Calculated properties

Fe2RuNi2Cu [C2], spins up-up-down
functional: HSE06
magnetic moment: 0.5 μB/atom

orthorhombic La1 Lu1 O3 [Imma]
functional: r²SCAN-L
volume: 15 Å³/atom

trigonal Pt4 S7 Se3 Ta1 [P3m1]
functional: r²SCAN+rVV10
calculated band gap: 0.0 eV

rhombohedral Cr4 V3 [R-3], at 7.5 GPa
functional: r²SCAN
volume: 12 Å³/atom

tetragonal Al5 Ir1 Ti4 [P4/mmm]
functional: HSE06
bulk modulus: 135 GPa

orthorhombic Cu1 Ni1 Pt1 Ti1 [Pmmm], at 6 GPa
functional: HSE12s
calculated band gap: 0.0 eV

tetragonal As1 B4 Mo10 P1 [I422], -1% uniaxial strain along [100]
functional: r²SCAN
lattice constant c: 11.20 Å
density: 9.170 g/cm³
mean distance to the nearest neighbour: 2.270 Å
shortest distance from As to its first shell of neighbours: 2.583 Å
longest distance from As to its first shell of neighbours: 2.800 Å
mean transverse strain: 0.339 %

SrPtSb [P63/mmc]
functional: HSE06
calculated band gap: 0.0 eV

tetragonal Mo3 Nb1 Ta2 [I4/mmm], I4/mmm order with 56% unlike pairs
functional: r²SCAN
formation energy: -0.2 eV/atom

rhombohedral Ir1 O6 Sc3 [R-3]
functional: SevenNet-l3i5 (machine-learned potential)
remark: without LO-TO splitting
highest zone-center phonon: 613 cm-1

hexagonal Bi3 O1 Se3 [P6$_{3}$/m]
functional: OFR2
remark: doubtful
density of states within about 0.4 eV of the Fermi level: 0.309 states/eV per atom

tetragonal Ni1 P1 Pt5 [P4/mmm]
functional: rSCAN
magnetic moment: 0.0 μB/atom